Simulation summary

barium silver phosphide (BaAg₂P₄) (Fddd, orthorhombic)
functional: GGA-PBEsol
formation energy from the elements: -0.31 eV/atom

LiY₄Zn₂Al intermetallic (R3̄m, rhombohedral)
functional: SG4
formation energy from the elements: -0.26 eV/atom

La2ScAg (P4mm)
functional: GGA-PBEsol
formation energy from the elements: -0.10 eV/atom

LiTiPtGa intermetallic (F4̄3m, cubic)
functional: MACE-MPA-0 (machine-learned potential)
formation energy from the elements: -0.78 eV/atom

hafnium zirconium niobium nitride (HfZr₂NbN₄) (Pmmm, orthorhombic)
functional: DFT-LDA
remark: doubtful: it includes the strain energy of another functional's geometry
formation energy from the elements: -2.01 eV/atom

Sc₅Co₄Ni intermetallic (P4/mmm, tetragonal)
functional: r²SCAN+rVV10
formation energy from the elements: -0.36 eV/atom

Ga5AlN2Sb4 (P3m1)
functional: DFT-LDA
remark: doubtful: it includes the strain energy of another functional's geometry
formation energy from the elements: 0.12 eV/atom

scandium indium gold oxide (ScIn₂AuO₆) (P1̄, triclinic)
functional: SCAN+rVV10
formation energy from the elements: -1.99 eV/atom

ordered Sr₁.₅Ca₀.₅Si₀.₅Ge₀.₅O₄ (C2, monoclinic)
functional: HSE
formation energy from the elements: -2.83 eV/atom

ordered Si₀.₂₅Ge₀.₇₅O₂ (P1, triclinic)
functional: MACE-MPA-0+D3(BJ) (machine-learned potential)
formation energy from the elements: -2.09 eV/atom

YSc₃Ag₆ intermetallic (Amm2, orthorhombic)
functional: AM05
remark: doubtful: it includes the strain energy of another functional's geometry
formation energy from the elements: -0.27 eV/atom

rubidium cesium calcium hydride (RbCsCaH₄) (I4mm, tetragonal)
functional: r²SCAN+D3(BJ)
formation energy from the elements: -0.47 eV/atom

CaNaSCl (R3m)
functional: DFT-LDA
formation energy from the elements: -2.03 eV/atom

Ga₃Al₂BP₆ (P3m1, trigonal)
functional: PET-OMat-S (machine-learned potential)
formation energy from the elements: -0.35 eV/atom

RbBaSrO₆I (R3, rhombohedral)
functional: GGA-PBEsol
formation energy from the elements: -1.77 eV/atom

ordered PbS₀.₂Se₀.₂Te₀.₆ (R3m, rhombohedral)
functional: MS1
formation energy from the elements: -0.41 eV/atom

zirconium vanadium boride (ZrVB₄) (Immm, orthorhombic)
functional: GGA-PBEsol
formation energy from the elements: -0.84 eV/atom

lanthanum gold zinc germanide (LaAuZn₂Ge) (Imm2, orthorhombic)
functional: r²SCAN-L
remark: doubtful: it includes the strain energy of another functional's geometry
formation energy from the elements: -0.56 eV/atom

Ca2BiI (R-3m)
functional: r²SCAN
formation energy from the elements: -1.42 eV/atom

Pd₂Cu₃ intermetallic (C2/m, monoclinic)
functional: HSE
formation energy from the elements: -0.18 eV/atom

K2SnH6 (Fm-3m)
functional: HSE
remark: doubtful: it includes the strain energy of another functional's geometry
formation energy from the elements: 0.01 eV/atom

zirconium tin sulfide (Zr₂SnS₆) (C2/m, monoclinic)
functional: r²SCAN+rVV10
formation energy from the elements: -1.41 eV/atom

cesium rubidium aluminum fluoride (Cs₂RbAlF₆) (Fm3̄m, cubic)
functional: vdW-DF
formation energy from the elements: -3.57 eV/atom

rubidium aluminum oxide (RbAlO₂) (I4̄2d, tetragonal)
functional: GGA-PBEsol
formation energy from the elements: -2.61 eV/atom

yttrium gallium telluride (YGaTe₂) (Amm2, orthorhombic)
functional: MS-PBEl
formation energy from the elements: -1.02 eV/atom

CsB₂NbO₆ (R3̄m, rhombohedral)
functional: r²SCAN+D3(BJ)-ATM
formation energy from the elements: -2.70 eV/atom

yttrium scandium aluminum nitride (YSc₆AlN₈) (Cmmm, orthorhombic)
functional: BEEF-vdW
remark: doubtful: it includes the strain energy of another functional's geometry
formation energy from the elements: -1.71 eV/atom

ThCr2Si2-type ScCo₂Si₂
functional: HSE
remark: doubtful: it includes the strain energy of another functional's geometry
formation energy from the elements: -0.65 eV/atom

Nb₆CN₅ (P3̄1m, trigonal)
functional: vdW-DF-cx
remark: doubtful: it includes the strain energy of another functional's geometry
formation energy from the elements: -1.42 eV/atom

strontium gallium bismuth oxide (Sr₂GaBiO₆) (C2/m, monoclinic)
functional: r²SCAN+D3(BJ)
remark: doubtful: it includes the strain energy of another functional's geometry
formation energy from the elements: -2.25 eV/atom

silver manganese indium oxide (Ag₂MnInO₄) (C2/m, monoclinic)
functional: DFT-LDA
remark: doubtful: it includes the strain energy of another functional's geometry
formation energy from the elements: -1.25 eV/atom

Pb₄HgSTe₄ (R3m, rhombohedral)
functional: rVV10
remark: doubtful: it includes the strain energy of another functional's geometry
formation energy from the elements: -0.17 eV/atom